Compound & Case & Theory & Remark & Energy of the heaped or upright form less the flat-lying form [eV] \\
\hline
a 5-atom Mo cluster on bare cubic TaN(100), distorted & unreacted with the surface & r2SCAN+rVV10 & this method missed its lab check; rests on an intact structure that is metastable against reacting with the surface; the program warned about an electronic state; the slab's magnetism may be an artefact; a soft, vacancy-free slab, unlike the real crystal & -0.05 \\
a 5-atom Rh cluster on monolayer h-BN & unreacted with the surface & rev-vdW-DF2 & the same calculation in r2SCAN+rVV10 missed its lab check & -2.19 \\
monolayer MoS2 with an adsorbed Ta_6 cluster & before reaction with the surface & PBEsol & the same calculation in r2SCAN+rVV10 missed its lab check; rests on an intact structure that is metastable against reacting with the surface & -2.41 \\
adsorbed silver cluster of 6 atoms on clean TiN(100) & before reaction with the surface & PBEsol & the same calculation in r2SCAN+rVV10 missed its lab check; a larger cell may hold a lower, longer shape & 0.11 \\
Ag_4 on ML 1T-HfS2 & before reaction with the surface & r2SCAN+rVV10 in VASP & this method missed its lab check & -0.53 \\
Al cluster of 2 atoms on the Si(111) surface, each top Si site bearing a single CH3 & before reaction with the surface & HSE06+D3(BJ)//r2SCAN+rVV10 & the same calculation in r2SCAN+rVV10 missed its lab check & 0.30 \\
In6 cluster on Ta(110) & before reaction with the surface & RPBE & the same calculation in r2SCAN+rVV10 missed its lab check; a larger cell may hold a lower, longer shape & 0.60 \\
Au_4 on hydroxylated α-Al2O3(0001) (15.3 bridging OH nm⁻²) & before reaction with the surface & rev-vdW-DF2 & the same calculation in r2SCAN+rVV10 missed its lab check; the flat form may be barely stable, or a saddle; the flat form isn't level & -1.05 \\
adsorbed copper cluster of 5 atoms on clean MgO(100) & before reaction with the surface & PBEsol & the same calculation in r2SCAN+rVV10 missed its lab check; the flat form isn't level & -0.65 \\
adsorbed tungsten cluster of 6 atoms on clean monoclinic HfO2(-111) & before reaction with the surface & HSE06+D3(BJ)//r2SCAN+rVV10 & the same calculation in r2SCAN+rVV10 missed its lab check; the program warned about an electronic state & -0.90 \\
monolayer WSe2 with an adsorbed Ta_4 cluster & before reaction with the surface & HSE06+D3(BJ)//r2SCAN+rVV10 & the same calculation in r2SCAN+rVV10 missed its lab check & -0.94 \\
Cu_6 cluster on the clean α-MoO3(010) surface & before reaction with the surface & rev-vdW-DF2 & the same calculation in r2SCAN+rVV10 missed its lab check; may include a change of the surface itself & 0.11 \\